With DFT (PBEsol), we obtain for TiNbGa2 (Pmmm) (-2.25% biaxial strain in the (001) plane) a theoretical band gap of 0.00 eV.
With DFT (PBEsol), we obtain for ordered Ge0.7Si0.3 (R3m) (-1% uniaxial strain along [11-20]) (remark: doubtful: the gap is so narrow that the bands may be inverted) a hole mass (harmonic mean over directions) of 0.070 m_e.